Calculated properties

Task: estimate the PBEsol result for a random distribution of silicon vacancies in Zr₂Si [No. 140] (defect-to-lattice-site ratio 6.2:100, corresponding to 19% of the silicon positions).
Answer: typical Si–Si nearest-neighbor distance 2.61 angstrom, typical d_NN(Si→Zr) 2.77 angstrom and typical Zr–Zr nearest-neighbor distance 2.90 angstrom

Task: estimate the r2SCAN result for slip by 1/6[11-2] on the (111) plane in BAs [No. 216] (slip between the narrowly spaced planes (glide set), 10×10²⁰ conduction electrons per cubic centimetre).
Answer: magnitude of the slip displacement vector 1.953 angstrom

Task: estimate the RPBE ΔSCF on r²SCAN+rVV10 geometries result for a surface Mo atom (bonded to 10 Mo, and to Br of the adsorbate; level with the adsorbate-free surface's top heavy atom; one of 3 alike) beside reacted HBr (split into Br (on Mo) and H (on Mo)) on pristine molybdenum (110) substrate (surface concentration Γ = 0.89 nm⁻²) (remark: other products may be lower).
Answer: molybdenum 3d5/2 electron binding energy below the Fermi level after calibration against a single experimental peak 227.70 eV and Mo 3d5/2 core-level shift with respect to the substrate line -0.19 eV

Task: estimate the r²SCAN on r²SCAN+rVV10 geometries result for a surface Al atom (bonded to 3 O, and to Cl of the adsorbate; 0.3 Å above the adsorbate-free surface's top heavy atom) beside intact adsorbed BCl3 on bare α-Al₂O₃ (0001) substrate (surface concentration Γ = 0.73 nm⁻²) (remark: at best metastable, as a reacted form is lower; a bond of the surface opens).
Answer: initial-state Bader charge of Al (no core hole) 2.46 e and Bader charge of Al with the core hole (hole charge included) 2.87 e

Q: What does r²SCAN+rVV10 give for the etch reaction NiO(s) + 2 H(Me2amd)(g) → Ni(Me2amd)2(g) + H2O(g) (Me2amd = N,N'-dimethylacetamidinate) of bulk NiO [Fm-3m]?
A: The overall reaction energy per removed atom is 1.42 eV.

Q: What does rev-vdW-DF2 give for I atom transfer from adsorbed MoOI₄ to the Si-terminated Mo₃Si(110) surface, leaving MoOI₃* (remark: this method missed its lab check)?
A: The activation barrier relative to the adsorbed reactant is 0.12 eV and the transition-state energy relative to the gas-phase reactant is -4.16 eV.

Q: What does scalar-relativistic r²SCAN give for a free pair of neutral phosphorus and iodine atoms (pair potential normalized to the Coulomb repulsion of the bare nuclei, lowest electronic state obtained) (remark: not checked against measurements)?
A: The interatomic screening function at 2 Å separation is -0.000176 and the interatomic screening function at 2.2 Å separation is -0.000456.

Task: estimate the r2SCAN result for H interstitial in amorphous In-Ga-Zn-O (In:Ga:Zn = 1:3:6) (q = -1, H–Zn = 1.58 Å, H–In = 2.23 Å, nearest O at 2.47 Å from H) (remark: a learned potential made the glass; this method's wavenumbers just missed their lab check).
Answer: highest-frequency H vibrational mode (harmonic) 1748 1/cm and net Bader charge of H -0.44 e

Q: What does r²SCAN+rVV10 give for the reaction GeH3Cl(g) → GeH3* + Cl* (dissociative adsorption; the two halves go to facing atoms of two dimer rows) at whichever two nearby dimer atoms give the lowest path (bare Si and bare Si) on clean Si(001)-(2×1) (2.36 nm² simulation cell) (remark: the saddle may be that of another motion)?
A: The difference in zero-point energy between the transition state and the adsorbed state is 0.00 eV and the ZPE contribution to the saddle-point energy relative to the separated reactants is 0.02 eV.

Q: What does optB88-vdW//rev-vdW-DF2 give for COH on Co(0001) (remark: the same calculation in rev-vdW-DF2 missed its lab check)?
A: The formation energy relative to CH₄(g), H₂O(g) and H₂(g) is 1.33 eV.

Q: What does r²SCAN+rVV10 give for Mo(CO)6 adsorbed on 4H-SiC(0001), with one OH on each top Si atom (coverage 1.02 per nm², intact) (remark: an idealized termination)?
A: The net Bader charge of the adsorbate is 0.00 e and the vacuum level shift upon adsorption is 0.00 eV.

Task: estimate the rev-vdW-DF2 result for an ordered monolayer of the thiol C18H38S (R-SH → RS* + ½ H2, R = octadecyl) on bare Rh(111) (4.6 molecules per nm², 2 per cell) (remark: this kind of calculation missed its lab check; such tilts were far too large).
Answer: mean polar angle of the tail axes w.r.t. the surface normal 36 deg

Task: estimate the transition-state theory on rev-vdW-DF2 with r²SCAN+rVV10's prefactor result for a single Ru atom adsorbed on clean MgO(100) (remark: the same calculation in r2SCAN+rVV10 missed its lab check on barriers; assumes that the spin changes freely along the path).
Answer: rate constant k_hop(25 °C) per path, easiest direction 660 s⁻¹, rate constant k_hop(100 °C) per path, easiest direction 54000 s⁻¹, rate constant k_hop(250 °C) per path, easiest direction 8.1e+06 s⁻¹ and rate constant k_hop(400 °C) per path, easiest direction 1.3e+08 s⁻¹

Q: What does RPBE on r²SCAN+rVV10 geometries give for isolated Ru atom on suspended pristine bilayer SiO₂ (hexagonal) (remark: not checked against measurements)?
A: The penetration barrier through the sheet from the landing site is 0.41 eV.

Q: What does scalar-relativistic Hartree-Fock give for a free pair of neutral chromium and arsenic atoms (lowest state identified, atoms colliding head-on, vs. initial relative kinetic energy) (remark: not checked against measurements)?
A: The minimum internuclear distance at a collision energy of 1000 eV is 0.541 angstrom and the minimum internuclear distance at a collision energy of 3000 eV is 0.3814 angstrom.

Q: What does PBEsol + non-self-consistent spin-orbit coupling on rescaled r²SCAN geometries give for an unsupported (110) film with a thickness of 1.17 nm, made of Nb [No. 229] (5-atomic-layer-thick film)?
A: The density of states at the Fermi level is 1.31 states/(eV atom).

Task: estimate the ωB97M-V/C-PCM//B3LYP-D4 result for the breaking of the Hf-O bond by HCl(aq) in hafnium silicate modeled as the cluster Hf(OH)₃-OSi(OH)₃ (3 extra explicit H2O, [preassociated etchant] = 1 M, via initial coordination of the entering group to the metal) (remark: this method missed its lab check; no saddle was found, so a constrained structure stands in for it; includes the metal's uptake of water; the metal may hold too few waters; forms with a further bridge, which can be much lower, were left out).
Answer: ΔG‡ for Hf-O bond cleavage via TS3 measured from the separated reactants at 25 °C -26.5 kJ/mol

Q: What does DD-r²SCAN give for the Ag(Hf) defect in baddeleyite-type HfO₂ (μ_tot(q = -2) = 1 μB, μ_tot(q = -3) = 0 μB) (remark: such barriers missed their lab check, and real ones can be far lower)?
A: The classical barrier for electron capture at charge state -2 (configuration-coordinate diagram) is 0.85 eV and the Marcus activation energy for electron capture by the defect in charge state -2 is 0.77 eV.

Task: estimate the r2SCAN result for an O atom (neighbours Ga at 1.86 Å (which has 3 O), Zn at 1.88 Å (3 O), Zn at 2.01 Å (4 O), In at 2.60 Å (6 O); 2.75 Å from the defect) at an O vacancy (charge +1; the missing O was bonded to 1 In, 1 Ga and 1 Zn; nearest metals Zn at 1.7 Å, Ga at 1.9 Å, In at 2.7 Å, Zn at 3.3 Å and Zn at 3.3 Å) in amorphous indium gallium zinc oxide with an atomic ratio of In:Ga:Zn = 5:1:6 (remark: not checked against measurements; a learned potential made the glass; it may ionize in a larger cell; this form is never the stable one in HSE06).
Answer: ¹⁷O isotropic hyperfine coupling constant -38.1 MHz, ¹⁷O HFC tensor principal value of least magnitude -28.4 MHz, intermediate-magnitude principal value of the ¹⁷O hyperfine tensor -28.7 MHz and ¹⁷O hyperfine principal value (largest in magnitude) -57.1 MHz

Q: What does optB88-vdW//rev-vdW-DF2 give for SiH₃N(C(CH₃)(NCH₃))(CH₃) adsorbed on the Si-terminated (111) surface of CoSi₂ (remark: the same calculation in rev-vdW-DF2 missed its lab check on binding energies)?
A: The harmonic-oscillator adsorption free energy at 10 Pa, 200 °C is 0.35 eV, the harmonic-oscillator adsorption free energy at 10 Pa, 300 °C is 0.66 eV and the harmonic-oscillator adsorption free energy at 10 Pa, 400 °C is 0.96 eV.

Q: What does PBEsol ΔSCF on r²SCAN+rVV10 geometries give for a Cl atom (bonded to O and Zn of the surface) of reacted Cl2 (split into Cl (on Zn) and Cl (on O and Zn)) on pristine am-InGaZnO₄ surface (surface concentration Γ = 0.86 nm⁻²) (remark: not checked against measurements; one small patch, and a learned potential made the glass; other products may be lower; less sure, as electrons probably drifted into a level that the hole pulls down)?
A: The ΔBE(Cl 2p3/2) vs. Cl bonded to Cl in Cl₂(g) is -1.08 eV.

Q: What does rev-vdW-DF2 give for the elementary step *NH + *O → *OH + *N on the Ni-terminated (100) surface of δ-phase Ni₂Si (b < a < c setting) (remark: not checked against measurements)?
A: The reaction energy E_rxn, non-interacting separate adsorbates is 0.43 eV.

Task: estimate the CCSD(T)//ωB97X-D3(BJ) result for the gas-phase ion-pair formation e⁻ + ZnMe(SiH3) → Zn(SiH3)⁺ + CH3⁻ + e⁻ (remark: not checked against measurements).
Answer: thermodynamic threshold energy at 0 K 9.89 eV

Task: estimate the ωB97M-V//ωB97X-D3(BJ) result for gaseous Mo(OSi(CH3)(OSiH3)2)Cl4.
Answer: 2S+1 (ground state) 2

Task: estimate the r²SCAN+rVV10 result for a free-standing (11-20) film of 5 cation layers cut from hexagonal (P-3m1) La2O3 (bare slab, Miller indices for a 3.9 × 3.9 × 6.1 Å cell) (remark: the same calculation in HSE06 missed its lab check; the k-mesh can miss a band edge).
Answer: ionisation energy I from bulk E_v (mean of top and bottom faces) 4.39 eV

Q: What does RPBE on PBEsol geometries give for substitutional W (Au site) at the 1/2⟨110⟩ dislocation of 60° character in Au [No. 225] (b = 1/2⟨110⟩, ξ ∥ ⟨110⟩, (111) glide plane, defect repeated periodically every 8.7 Å along the line) (remark: the same calculation in r2SCAN missed its lab check in other metals; only the best place tried, as it's hardly bound or is repelled)?
A: The defect–dislocation interaction energy, with attraction counted as positive is -0.01 eV.

Q: What does rev-vdW-DF2 give for atomic C adsorbate/CoAl(110) (mixed Al/Co termination)?
A: The closest C(ads)–Co(surf) contact is 1.73 angstrom and the closest C(ads)–Al(surf) contact is 2.23 angstrom.

Task: estimate the a collision-limit estimate on PBE0-D3(BJ) result for the gas-phase reaction BiCl2(NEt2) → BiCl2 + NEt2 (remark: not checked against measurements).
Answer: upper bound on log10(k∞/s⁻¹) at 200 °C 0.0, upper bound on log10(k∞/s⁻¹) at 300 °C 3.5 and upper bound on log10(k∞/s⁻¹) at 400 °C 5.9

Q: What does scalar-relativistic CCSD(T) give for a free pair of neutral indium and lutetium atoms (lowest state identified, atoms colliding head-on, vs. initial relative kinetic energy) (remark: not checked against measurements)?
A: The minimum internuclear distance at a collision energy of 1 eV is 2.224 angstrom, the minimum internuclear distance at a collision energy of 3 eV is 2.076 angstrom, the minimum internuclear distance at a collision energy of 10 eV is 1.815 angstrom, the minimum internuclear distance at a collision energy of 30 eV is 1.533 angstrom and the minimum internuclear distance at a collision energy of 100 eV is 1.225 angstrom.

Task: estimate the PBE0-D3(BJ)//ωB97M-V result for the gas-phase reaction MoO2HF → MoO2 + HF (remark: not checked against measurements; the saddle lies below the separated products; the products need a change of spin).
Answer: one-step activation enthalpy at 298 K 278.0 kJ/mol

Q: What does RPBE on rescaled r²SCAN geometries give for the Oᵢ defect in Os [No. 194] (O₂ partial pressure of 1 bar, provided no compound precipitates) (remark: the same calculation in r2SCAN missed its lab check on heats of solution)?
A: The log₁₀ solubility of O (O/host atomic ratio) at 100 °C is -44.6, the log₁₀ solubility of O (O/host atomic ratio) at 400 °C is -26.9 and the log₁₀ solubility of O (O/host atomic ratio) at 800 °C is -18.7.

Task: estimate the HSE06 result for O vacancy with added N near the amorphous Al₂O₃/amorphous InGa₃Zn₂O₈ interface (1.1 Å into the a-InGa₃Zn₂O₈ from interface 1) (remark: one site in one model; a lower structure may be missing; not checked against measurements).
Answer: detachment energy of nitrogen as a free atom when the Fermi level lies at the conduction band edge of amorphous InGa₃Zn₂O₈ 4.50 eV